Calculated properties

GGA-PBEsol predicts that cubic Mn3ZnN (space group Pm-3m) ((001) plane strained biaxially by -1%) has a density ρ of 7.953 g/cm3, a mean nearest-neighbour (NN) spacing of 2.003 angstrom, a minimum distance from Zn to its nearest neighbors of 2.609 angstrom, a distance from Zn to its farthest first-shell neighbor of 2.629 angstrom and a strain component in the direction normal to (001) of 0.510 %.
PET-OMat-S (machine-learned potential) predicts that tetragonal MgVPBr (space group P4/mmm) has a bulk modulus K of 59 GPa.